{"formula": "monoclinic Y4Se3STe2", "sg": "C2, #5", "xc": "DFT (r2SCAN)", "calculated band gap E_g [eV]": 1.9}
{"formula": "cubic intermetallic CaLaCuGa", "sg": "F-43m, #216", "case": "(110) surface plane, film thickness 5.1 Å", "xc": "DFT-LDA", "calculated band gap E_g [eV]": 0.0}
{"formula": "tetragonal intermetallic Hf2FeCu", "sg": "P4/mmm, #123", "case": "(110) surface plane, film thickness 4.4 Å", "xc": "DFT (PBEsol)", "calculated band gap E_g [eV]": 0.0}
{"formula": "KTlO2", "sg": "R-3m", "case": "(11-20) surface, 5.2 Å film", "xc": "HISS", "calculated band gap E_g [eV]": 3.4}
{"formula": "monoclinic palladium copper bromide PdCuBr6", "sg": "C2/m, #12", "xc": "HSE06+D3(BJ)", "calculated band gap E_g [eV]": 1.3}
{"formula": "orthorhombic intermetallic AgInBi", "sg": "Immm, #71", "xc": "hybrid DFT (HSE06)", "calculated band gap E_g [eV]": 0.0}
{"formula": "orthorhombic cobalt nickel silicide CoNiSi", "sg": "Pnma, #62", "case": "(110) surface plane, film thickness 7.3 Å", "xc": "DFT (r2SCAN)", "calculated band gap E_g [eV]": 0.0}
{"formula": "monoclinic intermetallic Sr2CaZn9", "sg": "C2/m, #12", "case": "(100) surface plane, film thickness 4.5 Å", "xc": "r2SCAN+SOC", "calculated band gap E_g [eV]": 0.0}
{"formula": "Ga2AlB2P5", "sg": "Cm", "case": "(010) surface, 3.5 Å film", "xc": "HISS", "calculated band gap E_g [eV]": 2.7}
{"formula": "tetragonal CaNiPN", "sg": "P4/nmm, #129", "case": "(100) surface plane, film thickness 9.0 Å", "xc": "hybrid DFT (HSE06)", "calculated band gap E_g [eV]": 0.0}
{"formula": "monoclinic intermetallic FeOs2RuAl8", "sg": "Pm, #6", "xc": "rMGGAC", "calculated band gap E_g [eV]": 0.0}
{"formula": "tetragonal intermetallic AgCu7", "sg": "P4/mmm, #123", "case": "(110) surface plane, film thickness 5.5 Å", "xc": "hybrid DFT (HSE06)", "calculated band gap E_g [eV]": 0.0}